Computed values

crystal & case & theory & remark & a-axis Born effective charge averaged over the F atoms [e] & mean Born charge of fluorine in the b direction [e] & ⟨Z*cc⟩ of F [e] \\
\hline
perovskite-phase BaTiO3 with Na occupying 1 of the Ba sites and F occupying 1 of the O sites in 8 formula units & lowest-energy configuration found, zero stress, space group P1, pseudocubic axes with a ≤ b ≤ c & PBEsol on r2SCAN+rVV10 geometries & not checked against measurements; functionals give different space groups & -1.37 & -1.34 & -2.44 \\